Computed values

Task: estimate the DFT (r2SCAN) result for YZr3ON3 [Pm-3m].
Answer: bulk modulus B$_0$ 227 GPa